DFT results

## LaRhGa, (10-10) film, about 12 Å thick (on the ordered crystal's own axes), with Nd for the outermost La
PBEsol results
vacuum work function: 2.75 eV

## Fe2Pt2Ni3(001) slab (space group I4/mmm), 12.4 Å thick film
BLYP+SOC results
vacuum work function: 4.61 eV

## Nb4GeSe8(001) slab (space group F-43m), 15.6 Å thick film
PBEsol results
vacuum work function: 4.72 eV

## TaNb4Mn5(101) slab (space group P4/mmm), 11.9 Å thick film
WC results
vacuum work function: 3.32 eV

## Ti5IrGa2(100) slab (space group I4/mmm), 6.8 Å thick film
r2SCAN results
vacuum work function: 4.51 eV

## SrMg2Ag4(100) slab (space group I4/mmm), 3.6 Å thick film
HISS results
vacuum work function: 4.20 eV

## Co2PdNi (space group P-6m2), (11-20) surface, 3.8 Å film
r2SCAN results
vacuum work function: 4.44 eV

## TiNi5Cu2(100) slab (space group I4/mmm), 7.2 Å thick film
v2-sregTM results
vacuum work function: 4.70 eV

## Au2GeSb(11-20) slab (space group R-3m), 7.9 Å thick film
r²SCAN+SOC results
vacuum work function: 4.71 eV

## Sc5NiAg4, (110) film, about 9 Å thick (on the ordered crystal's own axes), with Au for the outermost Ag
r2SCAN results
vacuum work function: 3.49 eV

## TiMo8(100) slab (space group C2/m), 6.0 Å thick film
PBEsol results
vacuum work function: 4.05 eV

## Y3Ge2(101) slab (space group P4/mbm), 3.7 Å thick film
r²SCAN+SOC results
vacuum work function: 3.05 eV

## LaScPt2Zn (space group I-4m2), (100) surface, 4.1 Å film
HSE06 results
vacuum work function: 3.28 eV

## NbRh3 (space group Pm-3m), (311) surface, 5.8 Å film
LDA results
vacuum work function: 4.35 eV

## GeSbTe3, Pb substituting for Sb in a sheet, 1 in 8
v2-sregTM results
vacuum work function: 5.03 eV

## PdCuZnAl (space group P4mm), (110) surface, 8.6 Å film
TASK results
vacuum work function: 4.54 eV

## VMn3Te8, neutral V-on-Mn antisite in a sheet, 36-atom cell
r2SCAN results
vacuum work function: 5.11 eV

## Ba2Au(100) slab (space group I4/mcm), 11.8 Å thick film
HSEsol results
vacuum work function: 2.29 eV

## orthorhombic MnCoGe(001) slab, 14.0 Å thick film
PBEsol results
vacuum work function: 4.49 eV

## Ta2Fe3Co, (10-10)-oriented film, about 12 Å thick, orientation given in the ordered crystal's axes, with manganese in place of the outermost iron
vdW-DF2 results
vacuum work function: 4.60 eV

## Y3ScAg2(110) slab (space group P4/mmm), 5.0 Å thick film
r2SCAN results
vacuum work function: 3.02 eV

## ZrIrP(10-10) slab (space group P-62m), 11.0 Å thick film
r²SCAN+SOC results
vacuum work function: 3.20 eV

## NbSeTe (space group R3m), two-dimensional crystal, layer number N = 1
r²SCAN+SOC results
remark: doubtful
vacuum work function: 5.42 eV

## Sc2Sb, (101) film, about 7 Å thick, with Y for the outermost Sc
HSE06 results
vacuum work function: 3.09 eV

## FeSn, (10-11) film, about 8 Å thick, with In for the outermost Sn
PBEsol results
vacuum work function: 4.28 eV

## Y5SiSe5(100) slab (space group C2/m), 12.1 Å thick film
HISS results
remark: doubtful
vacuum work function: 3.17 eV

## Hf2ZrTaSi2(110) slab (space group Fmm2), 4.5 Å thick film
PBEsol results
vacuum work function: 3.85 eV

## Ni6Cu5Al(001) slab (space group Immm), 5.3 Å thick film
r²SCAN+rVV10 results
vacuum work function: 4.94 eV

## ZrZn3(0001) slab (space group P6_3/mmc), 4.3 Å thick film
MS-B86bl results
vacuum work function: 4.22 eV

## Hf4AuGaN2(11-20) slab (space group P-6m2), 4.8 Å thick film
PBEsol results
vacuum work function: 3.67 eV

## Co2ZnSi, (110) film, about 11 Å thick (on the ordered crystal's own axes)
r²SCAN-L results
vacuum work function: 4.79 eV

## B5P2AsSb2(100) slab (space group C2), 3.8 Å thick film
HSE06 results
remark: doubtful
vacuum work function: 4.65 eV